First-principles data

PET-OMat-S (machine-learned potential) predicts that Al2CLa2Ru2 (C2/m, #12) has a bulk modulus of 81 GPa.
HSE06 predicts that Mg2Pd3Pt9Sc2 (I4/mmm, #139) (remark: doubtful: it includes the strain energy of another functional's geometry) has a formation energy of -0.91 eV per atom.
r²SCAN predicts that H4Hg2N2BrCl (Pmm2) (+2.4% biaxial strain in the (001) plane, other dimensions held) has a hole mass (harmonic mean over directions) of 0.928 m_e, an energy relative to the unstrained cell of 3.558 meV/atom and a mean in-plane stress, positive in tension of 1.670 GPa.
PBEsol predicts that BeTe7Zn6 (R3, #146) has a lowest optical phonon at the zone centre (negative if imaginary) of 57.45 cm⁻¹.
PBEsol predicts that PbS4Sr3 (P4/mmm, #123) has a lowest optical phonon at the zone centre (negative if imaginary) of 41.64 cm⁻¹.
HSE06 predicts that IrLiSnTi (F-43m, #216) (remark: doubtful) has a mean electron effective mass of 1.45 electron masses.
PBEsol predicts that Sc2In2N3F3 (C2) has a mean electron effective mass of 0.37 electron masses.
r2SCAN+D3(BJ) gives AsBGaP (R3m, #160) a volume of 16.7 Å³ per atom.
PBEsol predicts that Sr3Cd2P4 (C2/m) has a volume of 24.0 Å³ per atom.
r²SCAN gives 2H-LiS2Ta (-1.5% uniaxial strain along [1-100], other dimensions held) a calculated smallest direct gap of 1.763 eV.
PBEsol predicts that InAsS2 (R-3m) has a volume of 22.8 Å³ per atom.
r²SCAN gives O6RuSr3 (R-3, #148) a formation energy of -2.35 eV per atom.
OFR2 predicts that FeGe3Ir4Sr2 (P-4m2, #115) (-1.5% uniaxial strain along [110]) has a density of states within about 0.2 eV of the Fermi level of 0.560 states/eV per atom, a spin polarisation near the Fermi level of -32.86 % and a largest spin moment on one atom of 2.894 μB.
SevenNet-l3i5 (machine-learned potential) predicts that Ta3MoCo2Cu2 (P4mm) has a bulk modulus of 194 GPa.
HSE06 predicts that Ba2Ag2ZnO2Se2 (I4/mmm) has a formation energy of -1.51 eV per atom.
r2SCAN+D3(BJ) predicts that C2N2O6S2 (C2/c, #15) (at 6 GPa) (remark: without LO-TO splitting) has a highest zone-center phonon frequency of 1744 cm⁻¹.